crystal  system  functional  remark  result
Ge(100)-(2×1), with one SH and one H on each dimer, and every SH on the same side of the row  surface Ge atom (bonded to S and 3 Ge; 2.1 Å below the surface's top heavy atom; one of 4 alike)  HSE06 ΔSCF on r2SCAN+rVV10 geometries  its lab check passed, but had no case like this; a 3p hole stands in for the 3d one  Ge 3d5/2 binding energy (referenced to the vacuum level, calibrated to one measured line) 34.61 eV; Ge 3d5/2 core-level shift with respect to the substrate line 0.36 eV
clean NiSi(010) (Pnma setting, b the shortest axis)  Ge atom (in Cl2Ge; bonded to 2 Cl, and to Ni of the surface) of reacted GeCl4 (split into Cl3Ge (on Ni and Si) and Cl (on Si)), surface coverage 0.89 nm⁻²  RPBE ΔSCF on r2SCAN+rVV10 geometries  its lab check passed, but had no case like this; the thin slab distorts; the surface is metastable, as it has a lower form; a 3p hole stands in for the 3d one; other products may be lower  Ge 3d5/2 XPS peak position on a Fermi-referenced binding-energy scale calibrated with one measured line 30.47 eV
Si₀.₅Ge₀.₅(100)-(2×1) slab whose dimer atoms each carry one H  surface Ge atom (bonded to Si and 3 Ge; 1.2 Å below the surface's top heavy atom; one of 3 alike)  PBEsol ΔSCF on r2SCAN+rVV10 geometries  one random arrangement of the alloy; a 3p hole stands in for the 3d one  Ge 3d5/2 binding energy (referenced to the vacuum level, calibrated to one measured line) 33.69 eV; Ge 3d5/2 core-level shift with respect to the substrate line 0.01 eV
gaseous tetraethylgermane (GeEt4)  Ge atom (bonded to 4 C), free molecule  PBEsol ΔSCF on r2SCAN+rVV10 geometries  a 3p hole stands in for the 3d one  Ge 3d5/2 binding energy (referenced to the vacuum level, calibrated to one measured line) 34.95 eV; germanium 3d5/2 core-electron binding energy shift (ΔCEBE) from Ge bonded to 4 H in gaseous GeH₄ -1.90 eV
gaseous tetrakis(dimethylamino)germane (Ge(NMe2)4)  Ge atom (bonded to 4 N), free molecule  HSE06 ΔSCF on r2SCAN+rVV10 geometries  a 3p hole stands in for the 3d one  Ge 3d5/2 binding energy (referenced to the vacuum level, calibrated to one measured line) 35.94 eV; germanium 3d5/2 core-electron binding energy shift (ΔCEBE) from Ge bonded to 4 H in gaseous GeH₄ -0.91 eV
uncovered (111) face of copper  Ge atom (in Ge2H5; bonded to 2 H and Ge, and to 3 Cu of the surface) of reacted Ge2H6 (split into Ge2H5 (on Cu) and H (on Cu)), surface coverage 1.14 nm⁻²  r2SCAN ΔSCF on r2SCAN+rVV10 geometries  its lab check passed, but had no case like this; a 3p hole stands in for the 3d one; other products may be lower  Ge 3d5/2 XPS peak position on a Fermi-referenced binding-energy scale calibrated with one measured line 29.33 eV
hydroxylated alpha-phase Al₂O₃ (0001) with 15.3 × 10¹⁴ bridging OH groups per cm²  Ge atom (bonded to 2 Cl, and to O of the surface) of intact adsorbed GeCl2, surface coverage 0.73 nm⁻²  r2SCAN ΔSCF on r2SCAN+rVV10 geometries  its lab check passed, but had no case like this; a 3p hole stands in for the 3d one  Ge 3d5/2 XPS peak position on a binding-energy scale zeroed at the adsorbate-free surface's vacuum level and calibrated with one measured line 35.32 eV
O-covered Mo(110) (0.50 ML, threefold sites, 2×1)  Ge atom (in GeH3; bonded to 3 H, and to 3 Mo of the surface) of reacted GeH4 (split into GeH3 (on Mo) and H (on Mo)), surface coverage 0.89 nm⁻²  PBEsol ΔSCF on r2SCAN+rVV10 geometries  its lab check passed, but had no case like this; a 3p hole stands in for the 3d one; other products may be lower  Ge 3d5/2 XPS peak position on a Fermi-referenced binding-energy scale calibrated with one measured line 29.23 eV